Calculated properties

## Mg₃La₄Sc (space group P4/mmm, No. 123), (110) surface, film thickness 13.7 Å
HSE12s results
remark: doubtful: it includes the strain energy of another functional's geometry
surface formation energy: 0.9 J m⁻²

## Cd4SSe3 (space group C2/m), (010) surface, 9.8 Å film
r2SCAN+SOC results
remark: doubtful: it includes the strain energy of another functional's geometry
surface formation energy: 0.7 J m⁻²

## LaPd7As2 (space group I4/mmm), (100) surface, 4.1 Å film
MACE-MPA-0 (machine-learned potential) results
surface formation energy: 1.0 J m⁻²

## MgYSn2 (space group I4/mmm), (100) surface, 4.5 Å film
MACE-MPA-0 (machine-learned potential) results
surface formation energy: 0.6 J m⁻²

## Cr₂HfVN₄ (space group R3m, No. 160), (112̄0) surface, film thickness 4.5 Å
PET-OMat-S (machine-learned potential) results
surface formation energy: 2.1 J m⁻²

## BaSrCdAs₂ (space group Cmc2₁, No. 36), (100) surface, film thickness 6.7 Å
PET-OMat-S (machine-learned potential) results
surface formation energy: 0.7 J m⁻²

## NaP (space group P2₁2₁2₁, No. 19), (001) surface, film thickness 10.0 Å
PBEsol results
surface formation energy: 0.3 J m⁻²

## NbCrN (space group P4/nmm, No. 129), (101) surface, film thickness 5.5 Å
MACE-MPA-0 (machine-learned potential) results
surface formation energy: 2.7 J m⁻²

## NbSn₂ (space group I4/mmm, No. 139), (001) surface, film thickness 18.5 Å
r2SCAN+D3(BJ)-ATM results
surface formation energy: 1.2 J m⁻²

## Co4Pt5Ni (space group P4/mmm), (110) surface, 7.5 Å film
EAM (force field) results
surface formation energy: 2.5 J m⁻²

## CaMg2Cu4 (space group I4/mmm), (100) surface, 16.4 Å film
LDA results
remark: doubtful: it includes the strain energy of another functional's geometry
surface formation energy: 1.3 J m⁻²

## RuCoNi (space group C2/m, No. 12), (100) surface, film thickness 15.7 Å
PBEsol results
surface formation energy: 2.7 J m⁻²